Simulation summary

Co₃CrTa₂ (#166) by DFT (r2SCAN) => K0 270 GPa
Zr2WMo3 (R-3m) by PET-OMat-S (machine-learned potential) => K0 187 GPa
BiMgPSn (#24) by DFT (r2SCAN) => K0 45 GPa
OTiY (#129) by MACE-MPA-0 (machine-learned potential) => K0 115 GPa
BaEu₄Na (#123) by DFT (PBEsol) => K0 13 GPa
BrCs₆H₄I (#12) by DFT (PBEsol) => K0 9 GPa
AsC₂Hf₄S (#187) by DFT (PBEsol) => K0 185 GPa
PtRuNi2Si2 (P4mm) by PET-OMat-S (machine-learned potential) => K0 214 GPa
CdMg₂O₄Zn (#166) by MACE-MPA-0 (machine-learned potential) => K0 146 GPa
Al₂Ga₂InN₅ (#8) by PET-MAD-S 1.6 (machine-learned potential) => K0 187 GPa
Al₄SiSnTe₂ (#82) by DFT (LDA) => K0 53 GPa
FTeY (#63) by hybrid DFT (HSE06) => K0 47 GPa
Bi2OSe2 (C2/m) by HSE06+D3(BJ) => K0 36 GPa
HfPtS₂Se₂ (#12) by rVV10 => K0 38 GPa
Ir₅V (#123) by DFT (PBEsol) => K0 358 GPa
PtS₂Te₂Ti (#156) by r2SCAN+rVV10 => K0 35 GPa
IrW₃ (#223) by DFT (r2SCAN) => K0 335 GPa
AuInSe₂ (#1) by PET-OMAD-S (machine-learned potential) => K0 27 GPa
AsBe₂PSr (#107) by PET-OMAD-S (machine-learned potential) => K0 73 GPa
MoPtRuW (#40) by SevenNet-0 (machine-learned potential) => K0 284 GPa
AsMgPSn (#24) by PET-OMat-S (machine-learned potential) => K0 49 GPa
AsCu₂S₄Zn (#121) by DFT (PBEsol) => K0 80 GPa
Os₂Si₂Y (#139) by PET-OMAD-S (machine-learned potential) => K0 159 GPa
MnPt₅ (#65) by DFT (PBEsol) => K0 257 GPa